BaSrAuN [Cmcm] was studied in r2SCAN+rVV10 (remark: without LO-TO splitting), where its top optical phonon equals 393 cm⁻¹.